Computed values

Q: What does ωB97M-V//r2SCAN+rVV10 give for SiMe4 adsorbed on bare α-quartz SiO2(0001), closed by siloxane bridges (coverage 0.70 per nm², intact) (remark: not checked against measurements)?
A: The E$_{ad}$ (negative values indicate attraction to the surface) is -0.34 eV.